First-principles data

DFT (LDA) gives Zr3CoGe2 in Pnma (remark: doubtful: it includes the strain energy of another functional's geometry) a formation energy of -0.7 eV atom⁻¹. DFT (LDA) gives Zr2Zn3 in P4/mbm (remark: doubtful: it includes the strain energy of another functional's geometry) a formation energy of -0.3 eV atom⁻¹. hybrid DFT (HSE06) gives Zr4NbPd3 in P4/mmm (remark: doubtful: it includes the strain energy of another functional's geometry) a formation energy of -0.5 eV atom⁻¹. MS-PBEl predicts that NP-LaPdSn (remark: doubtful: it includes the strain energy of another functional's geometry) has a formation energy of -1.0 eV atom⁻¹.